First-principles data

Task: estimate the DFT-PBE result for TaSiGe2 in P-4m2, No. 115.
Answer: density of states within about 0.2 eV of the Fermi level 0.768 states/eV per atom and mean Fermi velocity 3.434 10⁵ m/s

Task: estimate the DFT-PBE result for WNbTiHfN4 in P2/m, No. 10.
Answer: density of states within about 0.2 eV of the Fermi level 0.427 states/eV per atom

Task: estimate the SCAN result for MoTi2HfN4 in P3m1, No. 156.
Answer: density of states within about 0.2 eV of the Fermi level 0.546 states/eV per atom

Task: estimate the DFT (r2SCAN) result for Au2LaSi2 in I4/mmm, No. 139 (under biaxial strain of -1.5% in the (001) plane, other dimensions fixed).
Answer: density of states within about 0.2 eV of the Fermi level 0.250 states/eV per atom, energy relative to the unstrained cell 7.158 meV/atom and mean in-plane stress, positive in tension -4.052 GPa

Q: What does DFT (LDA) give for SnCuO2 in P4mm, No. 99 (under biaxial strain of +3% in the (001) plane, other dimensions fixed) (remark: doubtful)?
A: The density of states within about 0.2 eV of the Fermi level is 0.484 states/eV per atom and the mean Fermi velocity is 3.002 10⁵ m/s.

Task: estimate the DFT (LDA) result for AuLi2P in P6_3/mmc, No. 194 (+1.2% (0001) biaxial strain).
Answer: density of states within about 0.2 eV of the Fermi level 0.075 states/eV per atom

Q: What does DFT-PBEsol give for Pt7Ir in Cmmm, No. 65 (-1.5% (001) biaxial strain)?
A: The density of states within about 0.2 eV of the Fermi level is 1.607 states/eV per atom, the energy relative to the unstrained cell is 7.065 meV/atom and the mean in-plane stress, positive in tension is -5.326 GPa.

Task: estimate the SCAN result for nickel monoaluminide in C2/m, No. 12 (under biaxial strain of +2% in the (010) plane, other dimensions fixed).
Answer: density of states within about 0.2 eV of the Fermi level 0.512 states/eV per atom